DFT results

Crystal; Symmetry; System; Functional; Root-mean-square displacement of Ba along one axis at 298 K by r2SCAN [Å]
BaS₇; No. 5; element: Ba; r2SCAN, harmonic; 0.166